DFT results

Calculations on the reaction Mo(CO)6* → Mo(CO)5* + CO* on Mo(110) precovered with 4.6 O per nm² (1.75 nm² cell) with harmonic transition-state theory on RPBE//rev-vdW-DF2 (remark: may be too fast, as any rise to the separated fragments isn't counted) yield a 200 °C forward rate constant, log10(k/s⁻¹) of 8.2, a 300 °C forward rate constant, log10(k/s⁻¹) of 9.0, a 400 °C forward rate constant, log10(k/s⁻¹) of 9.5 and a log10 of the reactive uptake coefficient at 300 °C, excluding site blocking by the layer of 0.0. With harmonic transition-state theory on r²SCAN+rVV10//rev-vdW-DF2, we obtain for the reaction CH3CC* → CH2CC* + H* on Ni/Si-terminated NiSi(111) (remark: the same calculation in rev-vdW-DF2 missed its lab check on barriers) a 200 °C forward rate constant, log10(k/s⁻¹) of 7.5, a 300 °C forward rate constant, log10(k/s⁻¹) of 8.5, a 400 °C forward rate constant, log10(k/s⁻¹) of 9.1 and a base-10 logarithm of the per-site reverse rate constant in s⁻¹ at 300 °C and unit coverages of 3.8. With harmonic transition-state theory on optB88-vdW//rev-vdW-DF2, we obtain for the reaction Ru(CH2CHCHCH2)(PhEt)* → Ru(CH2CHCHCH)(PhEt)* + H* on Ru(10-15) (PhEt: ethylbenzene) (remark: the same calculation in rev-vdW-DF2 missed its lab check on barriers) a 200 °C forward rate constant, log10(k/s⁻¹) of 5.0, a 300 °C forward rate constant, log10(k/s⁻¹) of 6.3, a 400 °C forward rate constant, log10(k/s⁻¹) of 7.2, a base-10 logarithm of the per-site reverse rate constant in s⁻¹ at 300 °C and unit coverages of -6.1 and a log10 of the reactive sticking coefficient at 300 °C of 0.0. With harmonic transition-state theory on rev-vdW-DF2, we obtain for the reaction WH2Cp2* + H* → WH2(Cp)* + CpH* on W(110) (remark: this method missed its lab check on barriers; the barrier may be far too high, as the path may not begin at the reactant's lowest pose; only an estimate, as no saddle converged) a 200 °C forward rate constant per site at unit coverages, log10(k/s⁻¹) of -4.5, a 300 °C forward rate constant per site at unit coverages, log10(k/s⁻¹) of -1.5, a 400 °C forward rate constant per site at unit coverages, log10(k/s⁻¹) of 0.7 and a base-10 logarithm of the per-site reverse rate constant in s⁻¹ at 300 °C and unit coverages of 1.8. With harmonic transition-state theory on r²SCAN+rVV10//rev-vdW-DF2, we obtain for AlH(N(CH<sub>3</sub>)<sub>2</sub>)* → Al(N(CH<sub>3</sub>)<sub>2</sub>)* + H* on the Al/Sc-terminated Al<sub>3</sub>Sc(111) surface (remark: the same calculation in rev-vdW-DF2 missed its lab check on barriers) a 200 °C forward rate constant, log10(k/s⁻¹) of 9.2, a 300 °C forward rate constant, log10(k/s⁻¹) of 10.1, a 400 °C forward rate constant, log10(k/s⁻¹) of 10.8 and a base-10 logarithm of the per-site reverse rate constant in s⁻¹ at 300 °C and unit coverages of 8.5. Calculations on the reaction SiF3* → SiF2* + F* on Ir(111) with harmonic transition-state theory on rev-vdW-DF2 (remark: this method missed its lab check on barriers) yield a 200 °C forward rate constant, log10(k/s⁻¹) of -3.1, a 300 °C forward rate constant, log10(k/s⁻¹) of -0.3, a 400 °C forward rate constant, log10(k/s⁻¹) of 1.7 and a base-10 logarithm of the per-site reverse rate constant in s⁻¹ at 300 °C and unit coverages of 9.3. Calculations on the reaction CH2C(O)CHC(CH2)O* → CH2C(CH)O* + CH2CO* on Ni(111) with harmonic transition-state theory on RPBE//rev-vdW-DF2 yield a 200 °C forward rate constant, log10(k/s⁻¹) of 2.7, a 300 °C forward rate constant, log10(k/s⁻¹) of 4.6, a 400 °C forward rate constant, log10(k/s⁻¹) of 6.0 and a base-10 logarithm of the per-site reverse rate constant in s⁻¹ at 300 °C and unit coverages of 9.9. Calculations on the reaction Rh(EtCp)(cod)* → Rh(cyclo[CH2CH2CHCHCH2CHCHCH])(EtCp)* + H* on Rh(211) (cod: 1,5-cyclooctadiene) with harmonic transition-state theory on rev-vdW-DF2 (remark: this method missed its lab check on barriers; the barrier may be far too high, as the path may not begin at the reactant's lowest pose) yield a 200 °C forward rate constant, log10(k/s⁻¹) of 7.5, a 300 °C forward rate constant, log10(k/s⁻¹) of 8.4, a 400 °C forward rate constant, log10(k/s⁻¹) of 9.0, a base-10 logarithm of the per-site reverse rate constant in s⁻¹ at 300 °C and unit coverages of -1.9 and a log10 of the reactive sticking coefficient at 300 °C of 0.0.